Computed values

r2SCAN+U run on Cr3 O8 Rb1 (C2/m) finished: root-mean-square displacement of Rb along one axis at 0 K = 0.055 Å, root-mean-square displacement of Cr along one axis at 0 K = 0.040 Å, root-mean-square displacement of O along one axis at 0 K = 0.065 Å
r2SCAN run on B8O (Cm) finished: root-mean-square displacement of B along one axis at 0 K = 0.049 Å, root-mean-square displacement of O along one axis at 0 K = 0.046 Å
r2SCAN+U run on Ba2 La2 Mn4 O11 (Cmmm) finished: root-mean-square displacement of Ba along one axis at 0 K = 0.036 Å, root-mean-square displacement of La along one axis at 0 K = 0.032 Å, root-mean-square displacement of Mn along one axis at 0 K = 0.036 Å, root-mean-square displacement of O along one axis at 0 K = 0.059 Å
r2SCAN run on Ga1 K1 O6 Se2 (Pnma) finished: root-mean-square displacement of K along one axis at 0 K = 0.063 Å, root-mean-square displacement of Ga along one axis at 0 K = 0.039 Å, root-mean-square displacement of Se along one axis at 0 K = 0.038 Å, root-mean-square displacement of O along one axis at 0 K = 0.061 Å
r2SCAN run on Bi10 Mo3 O24 (C2) finished: root-mean-square displacement of Bi along one axis at 0 K = 0.033 Å, root-mean-square displacement of Mo along one axis at 0 K = 0.039 Å, root-mean-square displacement of O along one axis at 0 K = 0.067 Å
r2SCAN run on C54 TiGe2 finished: root-mean-square displacement of Ti along one axis at 0 K = 0.040 Å, root-mean-square displacement of Ge along one axis at 0 K = 0.040 Å
r2SCAN+rVV10 run on Cl4 I2 Te1 Tl2 (I4/m) finished: root-mean-square displacement of Tl along one axis at 0 K = 0.054 Å, root-mean-square displacement of Te along one axis at 0 K = 0.042 Å, root-mean-square displacement of I along one axis at 0 K = 0.050 Å, root-mean-square displacement of Cl along one axis at 0 K = 0.070 Å
r2SCAN run on MnNiP (P-62m) finished: root-mean-square displacement of Mn along one axis at 0 K = 0.043 Å, root-mean-square displacement of Ni along one axis at 0 K = 0.041 Å, root-mean-square displacement of P along one axis at 0 K = 0.045 Å